According to r2SCAN meta-GGA, Li2PtP (space group R3m) has a N(EF) of 0.27 per eV per atom.
At the r²SCAN+U+rVV10 level, monoclinic manganese(IV) sulfate (Mn(SO4)2) (space group No. 12) shows a bulk modulus of 17.1 GPa.
At the r2SCAN meta-GGA level, trigonal AcAlRuO6 (space group No. 163) shows a mean atomic spin moment of ruthenium including its induced spin density of 1.92 μB.
According to r2SCAN meta-GGA, orthorhombic CuMgAuO4 (space group No. 74) has a r2SCAN gap without SOC of 0.19 eV.
At the r2SCAN meta-GGA level, orthorhombic Ta6Mo5Sb (space group No. 71) shows a mean interband ε″ (800–2500 nm) of 46.
According to r²SCAN+rVV10, C12H13B2N (space group P-1) has a Bader volume averaged over C sites of 10.3 Å^3, a Bader volume averaged over H sites of 8.2 Å^3, a Bader volume averaged over B sites of 3.4 Å^3 and a Bader volume averaged over N sites of 10.6 Å^3.
At the r²SCAN+U+rVV10 level, triclinic Ag2CrCl6 (space group No. 2) shows a volume per atom of 22.8 A^3/atom.
At the r²SCAN shifted to the HSE06 gap level, columbite-type magnesium niobate shows a refractive index along the a axis at 589 nm of 2.21, a RI at 589 nm (along b) of 2.13 and an index of refraction along c at a wavelength of 589 nm of 2.25.